Calculated properties

(CH3)2NNH2(a) → CH3N(CH2)NH2(a) + H(a) on the Ru(0001) surface with a preadsorbed fluorine density of 11.8 atoms/nm², surface cell area 1.02 nm² by optB88-vdW//rev-vdW-DF2 (remark: the same calculation in rev-vdW-DF2 missed its lab check on clean surfaces' barriers; the barrier may be too high, as the path starts above the reactants' lowest state; any barrier to entering the layer is left out) => TS energy vs. gas-phase reactant -1.29 eV
dissociation of adsorbed CH$_{3}$OH into adsorbed CH$_{3}$O and H on Cl-precovered Mo(110) (5.3 Cl atoms per nm²), lateral cell area: 1.12 nm² by rev-vdW-DF2 (remark: this method missed its lab check on clean surfaces' barriers; the layer rearranges into a higher form than its reference, and a lower one may exist; any barrier to entering the layer is left out) => TS energy vs. gas-phase reactant -0.19 eV
loss of one Cl atom from adsorbed RhCl(CO)$_{2}$ to the Rh(211) surface, leaving Rh(CO)$_{2}$* and Cl*, at a NH precoverage of 7.5 per nm², lateral cell area: 1.07 nm² by RPBE//rev-vdW-DF2 (remark: the layer rearranges into a higher form than its reference, and a lower one may exist) => TS energy vs. gas-phase reactant -1.36 eV
reaction chd* → cyclo[CH2CHCHCHCHCH]* + H* on Ir(111) precovered with 1.9 (Cp) per nm², 1.61 nm² cell, chd: 1,3-cyclohexadiene by RPBE//rev-vdW-DF2 (remark: the layer has a lower arrangement that the search missed; any barrier to entering the layer is left out) => TS energy vs. gas-phase reactant 0.58 eV